Computed values

Pd7Ge2Si2 [P3m1]
functional: PBE
remark: doubtful: it includes the strain energy of another functional's geometry
formation energy per atom: -0.4 eV per atom

rock-salt ScSb [Fm-3m]
functional: r2SCAN
Fermi-level density of states: 0.144 states/eV per atom
GH: 41.58 GPa
Young's modulus (Voigt–Reuss–Hill average): 104.2 GPa
C11: 160.0 GPa
C12: 25.77 GPa
C44: 29.87 GPa